Computed values

[MACE-MPA-0 (machine-learned potential)] Ge6SiC [R3m], +1% uniaxial strain along [0001], other dimensions held (remark: without LO-TO splitting): highest-frequency Γ mode without LO–TO splitting = 528 cm⁻¹
[PBEsol] RbGeSbBr6 [P312], +1% uniaxial strain along [0001] (remark: without LO-TO splitting): highest-frequency Γ mode without LO–TO splitting = 191 cm⁻¹
[PET-OMat-S (machine-learned potential)] orthorhombic SnPt2Sr2 [#71] (remark: without LO-TO splitting): highest-frequency Γ mode without LO–TO splitting = 158 cm⁻¹
[PBEsol] SrMgAsCl [R3m] (remark: without LO-TO splitting): highest-frequency Γ mode without LO–TO splitting = 268 cm⁻¹
[r2SCAN+D3(BJ)-ATM] orthorhombic AlY2N3 [#71], (010) in-plane biaxial strain of +1.6% (remark: without LO-TO splitting): highest-frequency Γ mode without LO–TO splitting = 575 cm⁻¹
[HSE06+D3(BJ)] hexagonal TiSe2 (titanium diselenide) [#186], (0001) in-plane biaxial strain of +0.8% (remark: without LO-TO splitting): highest-frequency Γ mode without LO–TO splitting = 346 cm⁻¹
[SevenNet-0 (machine-learned potential)] orthorhombic PtRuO4 [#65], (001) in-plane biaxial strain of -1.2% (remark: without LO-TO splitting): highest-frequency Γ mode without LO–TO splitting = 682 cm⁻¹
[r2SCAN] dhcp palladium, +0.8% [11-20] uniaxial strain (remark: without LO-TO splitting): highest-frequency Γ mode without LO–TO splitting = 220 cm⁻¹
[PBEsol] trigonal Pb3SSeTe [#156] (remark: without LO-TO splitting): highest-frequency Γ mode without LO–TO splitting = 218 cm⁻¹
[PET-OMat-S (machine-learned potential)] Hg4MnSe2Te3 [Imm2] (remark: not the ground state; without LO-TO splitting): highest-frequency Γ mode without LO–TO splitting = 181 cm⁻¹
[PBEsol] monoclinic Sc2YLa3Se3S3 [#8] (remark: without LO-TO splitting): highest-frequency Γ mode without LO–TO splitting = 310 cm⁻¹
[PBEsol] orthorhombic AlIn3P3As [#25] (remark: without LO-TO splitting): highest-frequency Γ mode without LO–TO splitting = 390 cm⁻¹
[PBEsol] rhombohedral PbGeSi6 [#160] (remark: without LO-TO splitting): highest-frequency Γ mode without LO–TO splitting = 463 cm⁻¹
[PET-OMAD-S (machine-learned potential)] hexagonal Ti5Mg [#187], at a pressure of 5 GPa (remark: without LO-TO splitting): highest-frequency Γ mode without LO–TO splitting = 309 cm⁻¹
[SevenNet-l3i5+D3(BJ) (machine-learned potential)] Cd2Sn2As2BiSb [C2] (remark: without LO-TO splitting): highest-frequency Γ mode without LO–TO splitting = 198 cm⁻¹
[PBEsol] BaCu2 [P6/mmm] (remark: without LO-TO splitting): highest-frequency Γ mode without LO–TO splitting = 165 cm⁻¹
[r2SCAN] rhombohedral Ti2WHfC4 [#160], using the TaWTi2C4 cell parameters (remark: without LO-TO splitting): highest-frequency Γ mode without LO–TO splitting = 754 cm⁻¹
[r2SCAN] hexagonal AcRbSe2 [#194], using the RbAcTe2 cell parameters (remark: without LO-TO splitting): highest-frequency Γ mode without LO–TO splitting = 145 cm⁻¹
[PET-OMAD-S (machine-learned potential)] rhombohedral AlInSe3 [#161] (remark: without LO-TO splitting): highest-frequency Γ mode without LO–TO splitting = 286 cm⁻¹
[MACE-MPA-0 (machine-learned potential)] Tl2SeSO5 [P1], on the lattice of Cs2SeSO5 (remark: without LO-TO splitting): highest-frequency Γ mode without LO–TO splitting = 961 cm⁻¹
[PBEsol] rhombohedral ordered Hf0.5Ti0.5Ge [#166] (remark: without LO-TO splitting): highest-frequency Γ mode without LO–TO splitting = 287 cm⁻¹
[r2SCAN] La3AlS [Pm-3m] (remark: without LO-TO splitting): highest-frequency Γ mode without LO–TO splitting = 360 cm⁻¹
[r2SCAN] monoclinic YNa2SbS4 [#10] (remark: without LO-TO splitting): highest-frequency Γ mode without LO–TO splitting = 278 cm⁻¹
[PET-OMAD-S (machine-learned potential)] orthorhombic Cd2MgS2Se [#44] (remark: without LO-TO splitting): highest-frequency Γ mode without LO–TO splitting = 331 cm⁻¹
[r2SCAN] triclinic Au2InAsS4 [#1], at a pressure of 6 GPa (remark: without LO-TO splitting): highest-frequency Γ mode without LO–TO splitting = 380 cm⁻¹
[HSE06] cubic TaO (tantalum monoxide) [#225] (remark: without LO-TO splitting): highest-frequency Γ mode without LO–TO splitting = 239 cm⁻¹
[PET-OMat-S (machine-learned potential)] cubic Fe5Nb [#216], at a pressure of 6 GPa (remark: without LO-TO splitting): highest-frequency Γ mode without LO–TO splitting = 418 cm⁻¹
[PBEsol] GaAlBN3 [Imm2] (remark: without LO-TO splitting): highest-frequency Γ mode without LO–TO splitting = 956 cm⁻¹
[PBEsol] rhombohedral ThNF (thorium nitride fluoride) [#166] (remark: without LO-TO splitting): highest-frequency Γ mode without LO–TO splitting = 561 cm⁻¹
[MACE-MPA-0 (machine-learned potential)] FeCoSi2 [P4/mmm] (remark: without LO-TO splitting): highest-frequency Γ mode without LO–TO splitting = 409 cm⁻¹
[HISS+SOC] trigonal CdKSbCl6 [#149], -3% equibiaxial strain in (0001), other strain components zero (remark: without LO-TO splitting): highest-frequency Γ mode without LO–TO splitting = 266 cm⁻¹
[PBEsol] orthorhombic MgBa2Se3 [#71] (remark: without LO-TO splitting): highest-frequency Γ mode without LO–TO splitting = 202 cm⁻¹